| crystal | symmetry | system | theory | remark | result |
|---|---|---|---|---|---|
| nitrogen incorporated in place of oxygen in an amorphous In-Zn-O network (In-to-Zn ratio of 1 to 2) | - | at an O site originally bonded to Zn at 2.00 Å, In at 2.08 Å, Zn at 2.09 Å, In at 2.09 Å, Fermi level at the conduction band minimum, against ½N2 and ½O2 | HSE06 | a learned potential made the glass; not checked against measurements, and a related check on crystals missed; one site in one model; may include the glass's own relaxation | E^f (q = +1) 4.72 eV; E^f (q = -1) 4.04 eV |
| amorphous sp²-bonded BN | - | reaction B-N + H2 → B-H + H-N of one molecule with one B-N bond, at one 1.44 Å bond picked as typical, with the attacked B bonded to 3 N, and the leaving N to 3 B at angles of 110° and 119° to the bond | rev-vdW-DF2 on r²SCAN+rVV10 geometries | not checked against measurements; the glass is a bond-switching model | energy of the unreacted molecule adjacent to the bond vs. the isolated molecule and guest-free glass -0.05 eV |
| 4H-SiC | P63mc | interstitial Ni, 4H polytype, charge +2, spin 1, about C3v symmetry, nucleus: Si with 4 C at 1.79 to 1.98 Å and 1 Ni at 2.15 Å, 2.15 Å from the atom with the most spin, mean of 3 alike | HSE06 | the isotropic part lacks core polarization | isotropic HFCC of ²⁹Si 1.69 MHz; silicon-29 dipolar hyperfine coupling constant (A∥ − A_iso)/2 0.78 MHz |
| clean C54-TiSi₂(001) surface | - | reaction MoCl5 → MoCl4* + Cl* at a full inhibitor layer of pyridine (bound by pyridine → C5H4N* + H*; 3.8 per nm²), less one molecule per cell,, 1.57 nm² cell | optB88-vdW//r²SCAN+rVV10 | not checked against measurements; the inhibitors move aside, over an unknown barrier; the slab has a lower form | ΔE‡ relative to the separated reactants -3.87 eV; energy barrier with respect to the adsorbed state 0.25 eV; shift of the transition-state energy by the inhibitor, inhibited less uninhibited surface, each at its best site 2.93 eV |
| the aqueous cleavage of the Si-Ge bond of Si(SiH3)2(OH)-GeH3 (a cluster model of SiGe) by HF2⁻ | - | 3 further explicit waters, etchant at 1 mol/L, associative path | r²SCAN-D4/SMD//B3LYP-D4 | this method missed its lab check | reactant-complex free energy at 25 °C, referenced to the free reactants 14.0 kJ/mol; G_rel of the 1st TS (Si–F formation with 2-fold H transfer, 25 °C, separated reactants as reference) 42.9 kJ/mol; Gibbs energy change from the separated reactants to the first intermediate (adduct) at 25 °C 39.1 kJ/mol; relative Gibbs energy ΔG of INT2 (bond cleaved, incoming group bound to the central atom, 25 °C, separated reactants as zero) 43.1 kJ/mol; ΔG(separated reactants → product complex) at 25 °C -65.0 kJ/mol |
| Ti_Zr in the TiN(001)–m-ZrO₂(010)–TiN(001) capacitor stack with 5.5 surplus O per nm² | - | 10.7 Å from the electrode's outer plane at interface 1, in the monoclinic ZrO2, at a site bonded to 7 O, 9.2×10¹³ per cm² | HSE06 | one site in one model; a hybrid's energy for a metal is a doubtful reference; not checked against measurements | formation energy at the electrode's Fermi level (against hcp Ti and hcp Zr) 1.72 eV |
| Ru (elemental ruthenium) | P6₃/mmc, #194 | vacancy-mediated jump of one Si solute atom into an adjacent vacant Ru site, 2.64 Å jump with fractional vector 0.33, 0.67, 0.5 | PBEsol + a wind-force scattering model | the same calculation in r2SCAN missed its lab check; its sign is often wrong in transition metals | electron-wind parameter K = ρZ_wind for I ∥ jump vector, counted negative when the wind drives the atom along the electron flow 93 μΩ-cm |
| amorphous In-Ga oxide (In:Ga = 2:1) | - | Ga atom (bonded to 5 O; 3.84 Å from the defect) at an O vacancy (charge 0; the missing O was bonded to 4 In; nearest metals In at 1.9 Å, In at 2.1 Å, In at 2.2 Å, In at 2.6 Å and In at 3.6 Å) | r2SCAN | such values missed their lab check; a learned potential made the glass; it may ionize in a larger cell; the sign means little, as η is near 1 | ⁷¹Ga quadrupolar coupling constant C_Q -7.6 MHz; η (EFG) 0.91 |